First-principles data

r2SCAN gives Sc4PdNi2Cu (R-3m) a lattice constant a of 4.536 Å and a lattice constant c of 22.24 Å.
r2SCAN gives Zr substituting for Sr in Sr2Ag3GaAl4 (P-4m2) (12.5% Zr) a lattice constant a of 4.391 Å, a lattice constant c of 11.01 Å, a mean distance from the doped site to its 16 nearest neighbours of 3.358 Å and a change in volume per atom of -2.364 %.
r2SCAN gives YMg₅ (#123) a lattice constant a of 3.525 Å, a lattice constant c of 11.64 Å, a density of 2.415 g/cm³, a mean distance to the nearest neighbour of 3.111 Å and a shortest distance between two atoms of 3.059 Å.
r2SCAN predicts that Na substituting for Ta in rock-salt TaC (Fm-3m) (1 in 27) has a lattice constant a of 4.466 Å, a mean distance from the doped site to its 6 nearest neighbours of 2.302 Å and a change in volume per atom of 0.252 %.
r2SCAN+rVV10 predicts that a Ge_Pb center in tetragonal lead monoxide (1 in 16) has a lattice constant a of 3.959 Å, a lattice constant c of 4.965 Å, a mean distance from the doped site to its 4 nearest neighbours of 2.041 Å and a change in volume per atom of -2.142 %.
r2SCAN predicts that a Sn_Al center in Al₂Ta₃C (#213) (1 in 8) has a lattice constant a of 7.086 Å, a mean distance from the doped site to its 12 nearest neighbours of 2.917 Å and a change in volume per atom of 1.145 %.
r2SCAN predicts that InGa2As3 (Pmm2) has a lattice constant a of 4.104 Å, a lattice constant b of 12.34 Å and a lattice constant c of 5.820 Å.
PBEsol gives NiPd (#12) a lattice constant a of 8.765 Å, a lattice constant b of 2.663 Å, a lattice constant c of 4.437 Å, a density of 10.88 g/cm³, a mean distance to the nearest neighbour of 2.511 Å and a β of the conventional cell of 103.2 °.
r2SCAN gives KH₃Cu₂P₂O₈F₂ (#12) a lattice constant a of 9.084 Å, a lattice constant b of 6.351 Å and a lattice constant c of 7.826 Å.
r2SCAN predicts that O substituting for F in LaInF6 (Fm-3m) (1 in 24) has a lattice constant a of 8.829 Å, a mean distance from the doped site to its 2 nearest neighbours of 2.248 Å and a change in volume per atom of 0.533 %.
r2SCAN predicts that Sc3Cu (Pnma) has a lattice constant a of 6.248 Å, a lattice constant b of 8.808 Å, a lattice constant c of 6.077 Å, a density of 3.941 g/cm³, a mean distance to the nearest neighbour of 2.592 Å and a shortest distance between two atoms of 2.549 Å.
r2SCAN gives a Li_Te center (site 3 of 5) in Ga₇Te₁₀ (#155) (1 in 20) a lattice constant a of 14.69 Å, a lattice constant c of 17.84 Å, a mean distance from the doped site to its 2 nearest neighbours of 2.803 Å and a change in volume per atom of 0.133 %.